Computed values

Crystal; Space group; Method; Result
BeSe; P42/mnm; PET-MAD-S 1.6 (machine-learned potential); ΔE_f -0.88 eV atom⁻¹
NaVNiAs2; I-4m2; r2SCAN meta-GGA; B_0 42 GPa